crystal; symmetry; theory; result
Mg2HfPt9; P4/mmm; r²SCAN; "elastic constant (C11) 312 GPa; elastic constant (C12) 172 GPa; elastic constant (C13) 174 GPa; elastic constant (C33) 307 GPa; elastic constant (C44) 118 GPa; elastic constant (C66) 119 GPa"
AgTi2Te4; P-1; r²SCAN+rVV10; "elastic constant (C11) 82.2 GPa; elastic constant (C12) 32.6 GPa; elastic constant (C13) 32.6 GPa; elastic constant (C22) 90.8 GPa; elastic constant (C23) 32.3 GPa; elastic constant (C33) 60.1 GPa"
orthorhombic LuAlO3; -; r²SCAN; "elastic constant (C44) 143 GPa; elastic constant (C55) 109 GPa; elastic constant (C66) 175 GPa"
Cu4HfS4; I-42m; r²SCAN; "elastic constant (C11) 131 GPa; elastic constant (C12) 51.3 GPa; elastic constant (C13) 61.4 GPa; elastic constant (C33) 111 GPa; elastic constant (C44) 35.6 GPa; elastic constant (C66) 47.7 GPa"
Ho3SbO3; C2/m; r²SCAN; elastic constant (C46) 1.8 GPa
Cu5SnP; P4/mmm; r²SCAN; "elastic constant (C11) 192 GPa; elastic constant (C12) 84.3 GPa; elastic constant (C13) 105 GPa; elastic constant (C33) 172 GPa; elastic constant (C44) 52.1 GPa; elastic constant (C66) 38.1 GPa"
Cr2NbV3(PO4)6; P1; r²SCAN+U; "elastic constant (C24) 10.2 GPa; elastic constant (C25) -7.4 GPa; elastic constant (C26) 11.0 GPa; elastic constant (C34) 5.9 GPa; elastic constant (C35) -13.6 GPa; elastic constant (C36) 5.2 GPa"
BaAu2GeSe3S; P1; r²SCAN+rVV10; "elastic constant (C44) 7.9 GPa; elastic constant (C55) 14.8 GPa; elastic constant (C66) 14.8 GPa; elastic constant (C14) 7.1 GPa; elastic constant (C15) 0.1 GPa; elastic constant (C16) 1.0 GPa"
MnPd6Cu2; C2/m; r²SCAN; "elastic constant (C44) 81.9 GPa; elastic constant (C55) 44.7 GPa; elastic constant (C66) 89.1 GPa; elastic constant (C15) 29.2 GPa; elastic constant (C25) -6.2 GPa; elastic constant (C35) -27.4 GPa"
MgRhF6; R-3; r²SCAN; "elastic constant (C11) 64.6 GPa; elastic constant (C12) -4.2 GPa; elastic constant (C13) 31.0 GPa; elastic constant (C33) 95.7 GPa; elastic constant (C44) 50.4 GPa; elastic constant (C14) -22.6 GPa"
C21H25NO6; P1; r²SCAN+rVV10; "elastic constant (C11) 21.8 GPa; elastic constant (C12) 8.8 GPa; elastic constant (C13) 9.6 GPa; elastic constant (C22) 14.3 GPa; elastic constant (C23) 7.4 GPa; elastic constant (C33) 12.1 GPa"
silver subfluoride (Ag2F); -; r²SCAN; "elastic constant (C11) 114 GPa; elastic constant (C12) 67.1 GPa; elastic constant (C13) 85.1 GPa; elastic constant (C33) 215 GPa; elastic constant (C44) 17.2 GPa; elastic constant (C14) -8.4 GPa"
FeCo3Ga4; P4/mmm; r²SCAN; "elastic constant (C11) 272 GPa; elastic constant (C12) 105 GPa; elastic constant (C13) 121 GPa; elastic constant (C33) 208 GPa; elastic constant (C44) 95.9 GPa; elastic constant (C66) 111 GPa"
C17H38N4O3; P1; r²SCAN+rVV10; "elastic constant (C45) 0.7 GPa; elastic constant (C46) 1.5 GPa; elastic constant (C56) 0.0 GPa"
Y4AgS2; Cmcm; r²SCAN; "elastic constant (C11) 125 GPa; elastic constant (C12) 65.2 GPa; elastic constant (C13) 39.0 GPa; elastic constant (C22) 117 GPa; elastic constant (C23) 50.1 GPa; elastic constant (C33) 138 GPa"
BaMnP2O7; P-1; r²SCAN+U; "elastic constant (C44) 29.5 GPa; elastic constant (C55) 23.9 GPa; elastic constant (C66) 22.9 GPa; elastic constant (C14) -1.9 GPa; elastic constant (C15) -0.1 GPa; elastic constant (C16) 8.2 GPa"
ScAu6Si2; P4/mmm; r²SCAN; "elastic constant (C11) 154 GPa; elastic constant (C12) 114 GPa; elastic constant (C13) 133 GPa; elastic constant (C33) 178 GPa; elastic constant (C44) 27.5 GPa; elastic constant (C66) 15.4 GPa"
Ba2Co2Ge2N; P-1; r²SCAN; "elastic constant (C24) 6.7 GPa; elastic constant (C25) 2.6 GPa; elastic constant (C26) -9.6 GPa; elastic constant (C34) 4.3 GPa; elastic constant (C35) 0.4 GPa; elastic constant (C36) 5.1 GPa"
Sr2HfTiO6; Fm-3m; r²SCAN; "elastic constant (C11) 355 GPa; elastic constant (C12) 95.4 GPa; elastic constant (C44) 98.6 GPa"
BiMnO(PO4); P-1; r²SCAN+U; "elastic constant (C45) 22.5 GPa; elastic constant (C46) 2.5 GPa; elastic constant (C56) 8.9 GPa"
C1b MnPtSb; -; r²SCAN; "elastic constant (C11) 152 GPa; elastic constant (C12) 101 GPa; elastic constant (C44) 44.1 GPa"
Ba8RhPd2Ag; P2/m; r²SCAN; "elastic constant (C44) 9.8 GPa; elastic constant (C55) 11.7 GPa; elastic constant (C66) 8.2 GPa; elastic constant (C15) 0.3 GPa; elastic constant (C25) 0.6 GPa; elastic constant (C35) 0.2 GPa"
Nb3Mo2Pd; P4/mmm; r²SCAN; "elastic constant (C11) 347 GPa; elastic constant (C12) 160 GPa; elastic constant (C13) 139 GPa; elastic constant (C33) 322 GPa; elastic constant (C44) 41.7 GPa; elastic constant (C66) 44.0 GPa"
Zr3Ni6Ga2; Im-3m; r²SCAN; "elastic constant (C11) 236 GPa; elastic constant (C12) 125 GPa; elastic constant (C44) 96.5 GPa"